According to r²SCAN with HSE06 band edges, a zinc-on-bismuth antisite defect in triclinic VZn2BiO6 (P-1) has an acceptor ionization energy (-1/0) of 1.24 eV and a transition level ε(-1/0) measured down from the CBM of 2.81 eV.

According to r2SCAN, silicon dissolved at low concentration in hexagonal Ir3Ca5O12 (P-62m) (remark: it replaces Ir) has an E_sol at the solubility limit of 1.67 eV and a volume change ΔV of -7.7 Å³ per solute atom.

At the r²SCAN on a learned potential's paths level, Ba migration by the vacancy mechanism in Ba2Nb2TeO10 (Pbca) (charge: 2, path: the easiest that leads in all three directions) shows a 3D migration barrier of 2.51 eV.

At the r2SCAN level, the (010) surface of CaIrO3 (Pnma) (ending in O over Ir) shows a vacuum work function of 5.42 eV.